{"formula": "[Fe(NH3)5(H2O)]3+ cation in aqueous media", "case": "octahedral, S = 1/2", "xc": "B3LYP-D4/C-PCM with 12 explicit outer waters", "mean coordination bond length ⟨Fe–NH3⟩ [Å]": 2.001, "mean Fe–O(aqua) distance [Å]": 1.964, "no. of H-bonds donated to outer H₂O": 10, "H-bond count with outer waters (solute as acceptor)": 0.00}
{"formula": "aqueous [Fe(NH3)(OH)(H2O)3]⁺", "case": "trigonal bipyramidal, quintet", "xc": "B3LYP-D4/C-PCM with 12 explicit outer waters", "mean coordination bond length ⟨Fe–NH3⟩ [Å]": 2.140, "average iron–hydroxide bond distance [Å]": 1.966, "mean Fe–O(aqua) distance [Å]": 2.181, "no. of H-bonds donated to outer H₂O": 7, "H-bond count with outer waters (solute as acceptor)": 4}